First-principles data

ordered Hf<sub>0.5</sub>Zr<sub>0.25</sub>Ti<sub>0.25</sub>O<sub>2</sub> (Pmm2, No. 25)
functional: GGA-PBEsol
remark: doubtful: it includes the strain energy of another functional's geometry
formation energy: -3.43 eV per atom

Ti<sub>3</sub>GaN<sub>4</sub> (Pm-3m, No. 221)
functional: GGA-PBE
density: 5.725 g/cm³
mean distance to the nearest neighbour: 2.137 Å
lattice constant a: 4.275 Å
mean distance from the Ga site to its 6 nearest neighbours: 2.137 Å

SrPbTiSnSe6 (F-43m)
functional: r²SCAN
calculated band gap: 0.00 eV

ZrSi<sub>2</sub>N<sub>4</sub> (R3m, No. 160)
functional: GFN1-xTB (tight binding)
remark: doubtful: it relaxed to a cell whose proportions differ from the given one's by over 8%
hole mass (harmonic mean over directions): 2.079 m_e

Si<sub>2</sub>GeO<sub>6</sub> (C2, No. 5), -1.5% biaxial strain in the (001) plane
functional: HSE06@PBE
calculated smallest direct gap: 6.697 eV

Cs<sub>2</sub>YAsSe (P-6m2, No. 187), +2% biaxial strain in the (0001) plane
functional: SevenNet-l3i5+D3(BJ) (machine-learned potential)
energy relative to the unstrained cell: 7.622 meV/atom
mean in-plane stress, positive in tension: 1.323 GPa

ordered Si<sub>0.5</sub>Ge<sub>0.125</sub>Sn<sub>0.375</sub> (P2, No. 3), +3% uniaxial strain along [010], other dimensions held
functional: GGA-PBEsol
calculated band gap: 0.00 eV

ordered SnSe<sub>0.4</sub>Te<sub>0.6</sub> (R-3m, No. 166)
functional: GGA-PBEsol
volume: 29.1 Å³ per atom